compound & space group & case & theory & remark & E_ads(H) from RPBE [eV] \\
\hline
Mg6AgIn3 & P21/m & (31-1) surface & RPBE & - & -0.11 \\
Rb2TiO3 & Cmce & (010) surface & RPBE & relaxed again to a volume 10% larger than its try's & 0.95 \\
(001) Au2CdGeTeSe3 surface & Cm, no. 8 & - & RPBE & relaxed again to an a axis 19% longer than its try's & 0.61 \\
(001) GeAsSe surface & Pnna, no. 52 & - & RPBE & - & 1.38 \\